Calculated properties

crystal, space group, case, functional, result
Sr2SnO4, No. 64, Ag_i defect, "the study of a defect (r2SCAN, against HSE06's band edges)", "defect's formation energy in mid-gap, under the growth that favours it 2.72 eV; interstitial's formation energy in mid-gap, from its element 2.72 eV"
ordered CdGeAs0.5P1.5, No. 5, Co_i defect, "the study of a defect (r2SCAN, against HSE06's band edges)", "defect's formation energy in mid-gap, under the growth that favours it 2.92 eV; interstitial's formation energy in mid-gap, from its element 1.68 eV"
CdBe2Se3, No. 43, O_i defect, "the study of a defect (r2SCAN, against HSE06's band edges, with one trapped carrier's self-interaction removed)", "defect's formation energy in mid-gap, under the growth that favours it 2.26 eV; interstitial's formation energy in mid-gap, from its element -1.82 eV"
zircon-type ScPO4, No. 141, Ni_i defect, "the study of a defect (r2SCAN, against HSE06's band edges)", "defect's formation energy in mid-gap, under the growth that favours it 3.23 eV; interstitial's formation energy in mid-gap, from its element 3.23 eV"
rhombohedral BiAlO3, No. 161, Ti_Al defect, "the study of a defect (r2SCAN, against HSE06's band edges, with one trapped carrier's self-interaction removed)", "defect's formation energy in mid-gap, under the growth that favours it 0.06 eV"
Ba2Bi2O5, No. 14, Al_i defect, "the study of a defect (r2SCAN, against HSE06's band edges)", "defect's formation energy in mid-gap, under the growth that favours it 2.62 eV; interstitial's formation energy in mid-gap, from its element -2.48 eV"
open-framework Si (Si24), No. 63, Ta_Si defect, "the study of a defect (r2SCAN, against HSE06's band edges)", "defect's formation energy in mid-gap, under the growth that favours it 4.55 eV; defect's formation energy in mid-gap on its cheapest site, under the growth that favours it 4.55 eV"
zinc-blende CdSe, -, P_i defect, "the study of a defect (r2SCAN, against HSE06's band edges)", "defect's formation energy in mid-gap, under the growth that favours it 2.51 eV; interstitial's formation energy in mid-gap, from its element 2.51 eV"
AgMg2AlTe4, No. 121, Ni_Al defect, "the study of a defect (r2SCAN+rVV10, against HSE06's band edges)", "defect's formation energy in mid-gap, under the growth that favours it 1.06 eV"
alpha-Ge3N4, -, In_Ge defect, "the study of a defect (r2SCAN, against HSE06's band edges, with one trapped carrier's self-interaction removed)", "defect's formation energy in mid-gap, under the growth that favours it 1.94 eV"
4H-SiC, No. 186, Ge_Si defect, "the study of a defect (r2SCAN, against HSE06's band edges)", "defect's formation energy in mid-gap, under the growth that favours it 0.84 eV; defect's formation energy in mid-gap on its cheapest site, under the growth that favours it 0.84 eV"
Ga4SnSb2Te, No. 121, Ca_i defect, "the study of a defect (r2SCAN+rVV10, against HSE06's band edges)", "defect's formation energy in mid-gap, under the growth that favours it 2.70 eV; interstitial's formation energy in mid-gap, from its element -0.32 eV"
Sr2GeO4, No. 33, As_Ge defect, "the study of a defect (r2SCAN, against HSE06's band edges)", "defect's formation energy in mid-gap, under the growth that favours it -0.70 eV"
ZrTaN3, Pnma, O on N's site, "the study of a defect (r2SCAN, against HSE06's band edges)", "defect's formation energy in mid-gap, under the growth that favours it -0.50 eV; defect's formation energy in mid-gap on its cheapest site, under the growth that favours it -0.50 eV"
ordered Mg0.25Cd0.75Te, No. 38, Ge_Te defect, "the study of a defect (r2SCAN+rVV10, against HSE06's band edges, with one trapped carrier's self-interaction removed)", "defect's formation energy in mid-gap, under the growth that favours it 2.05 eV"
tetragonal SrHfO3, I4/mcm, interstitial Zn, "the study of a defect (r2SCAN, against HSE06's band edges)", "defect's formation energy in mid-gap, under the growth that favours it 3.06 eV; interstitial's formation energy in mid-gap, from its element 3.06 eV"